Computed values

crystal; space group; system; functional; remark; result
gaseous Si(SiMe3)F2; -; name: difluoro(trimethylsilyl)silicon; binary-encounter-Bethe (BEB) theory on Hartree-Fock orbitals with an ωB97M-V threshold; not checked against measurements; "peak total electron-impact ionisation cross-section 15.9 Å²; electron energy E_max at peak ionization cross section 78 eV"
a free-standing (100) film of 8 cation layers cut from tetragonal (P42/nmc) Hf0.5Zr0.5O2; -; indexed on a 3.6 × 3.6 × 5.2 Å cell, Hf and Zr in alternate planes, with 2 H2O taken up on each face per 37 Å² cell; PBEsol on r2SCAN+rVV10 geometries; "not checked against measurements; sensitive to the arrangement of H"; magnitude of the vacuum-level offset between the two faces 0.00 eV
baddeleyite-type HfO2; -; S_O–F_O complex, q = +1, 3-fold coordinated O site, host O–Hf bond lengths 2.04–2.14 Å; r2SCAN; such values missed their lab check; initial-state O 1s core-level shift ΔEB with respect to the perfect crystal for the atom at 5.6 Å from the defect centre 0.39 eV
tetragonal (P42/nmc) phase of HfO2 doped with La on 6.25% of cation sites, with 1.56% of the O sites vacant for charge compensation; -; film constrained in plane to the (111) net of the polar phase, biaxially strained by -1%, own lowest-energy orientation, alloy modeled by one Hf30La2O63 SQS; LDA; "not checked against measurements; the tetragonal cell is distorted, and is tetragonal only on average"; average high-frequency dielectric constant ε∞ 5.16
gas-phase reaction Pt(acac)2 → Pt(CH3C(O)CHCO)(acac) + CH3; -; acac: acetylacetonate; a collision-limit estimate on ωB97M(2)//PBE0-D3(BJ) with Lindemann falloff; not checked against measurements; upper-limit log10 k (k in s⁻¹) at 300 °C with 100 Pa of N2 as bath gas -10.9
dissociation of FeOF2⁻ into FeF2⁻ and O in the gas phase; -; -; ωB97M-V//ωB97X-D3(BJ); "not checked against measurements; unsure, as CCSD(T) disagrees; the double hybrid and the other functionals disagree"; energy of dissociation at 0 K 4.19 eV
amorphous Si3N4 with 4.3 NH2 and 4.3 NH per nm²; -; "reaction N-H* + HfI4 → N-HfI3* + HI at a full inhibitor layer of acetylacetone (enol) (bound by Hacac + NH2* → C5H7O2* + NH3; 3.4 per nm²), 1.16 nm² cell, gas at 10 Pa"; transition-state theory on optB88-vdW//r2SCAN+rVV10; "not checked against measurements; from a constrained structure, not a true saddle; its edge-sharing tetrahedra may be unusually reactive; one patch of a glass that a learned potential made; other bonds change too; the slab has a lower form; with estimated vibrations"; lg(k/s⁻¹) for the reaction starting from the adsorbed state, 250 °C -41.4
gas-phase reaction CH3CH(CH3)NCCHNC(CH3)CH3 → CH3C(CH3)NCHCNH + CH3CHCH2; -; -; ωB97M-V//PBE0-D3(BJ); not checked against measurements; ΔrH(298 K) 85.1 kJ mol⁻¹
cubic BAs; F-43m; Ti on B's site, neutral, 1 unpaired electron, Ti relaxed off the site, like an interstitial beside a vacancy; HSE06 (partly with r2SCAN force constants) + T-matrix and Boltzmann transport; "the same calculation in r2SCAN missed its lab check; leaves out scattering by the defect's spin or reorientation; rough, as it's largely extrapolated to long waves; rough, as its electronic state depends on the k-points"; κ_lat(300 K) at a defect concentration of 1×10²¹ cm⁻³ 30.3 W m-1 K-1
4H-SiC; P63mc; Cl on C's site, 4H polytype, charge +2, spin 1/2, on the hexagonal site of C, about Cs symmetry, nucleus: Si with 4 C at 1.87 to 1.90 Å, 3.15 Å from the atom with the most spin, mean of 2 alike; r2SCAN on HSE06 geometries; -; site spin magnetisation (Voronoi-cell integration) 0.014 electrons
wurtzite Al0.67Sc0.33N with 8.33% Y on the cation sublattice; -; (0001) epitaxial film, -1% biaxial strain, alloy modeled by one Al28Sc16Y4N48 SQS, polarization reversal of 48 formula units along the lowest path found without constraints; r2SCAN; not checked against measurements; ΔEsw (switching barrier) 66.7 meV per formula unit
zincblende CdS; F-43m; As_S; r2SCAN with HSE06 band edges; "a charge may not be stable; this method missed its lab check"; upper limit of the stable charge-state range 3 e
hexagonal AlTa2C; P63/mmc; interstitial hydrogen diffusion; RPBE on rescaled r2SCAN geometries; not checked against measurements; "diffusion barrier in the (001) plane without zero-point correction 0.43 eV; Em in the (001) plane (incl. r2SCAN ZPE) 0.44 eV"
the reaction Ru(chd)* → Ru* + chd* on Ru(10-11); -; chd: 1,3-cyclohexadiene; rev-vdW-DF2; "this method missed its lab check; DFT didn't follow the whole path"; activation energy (Ea) relative to the adsorbed reactant state 1.23 eV
cubic Cu; Fm-3m; free-standing (111) slab, 1.45 nm thick,, 7 ML, T = 300 K, I ∥ [10-1]; PBEsol on rescaled r2SCAN geometries; not checked against measurements; "ballistic Landauer conductance per width 22.8 G₀/nm; ballistic electrical conductance divided by cross-section area 1.23 ×10¹⁵ S/m²; Sharvin conductance per unit area relative to the bulk value 1.04; conductivity relative to bulk at the same constant relaxation time 0.967"
monoclinic (P21/c) HfO2 with Dy on 18.8% of the cation sites and compensating vacancies on 4.69% of the O sites; -; stress-free, one quasi-random Hf26Dy6O61 cell; LDA; not checked against measurements; average high-frequency dielectric constant ε∞ 4.80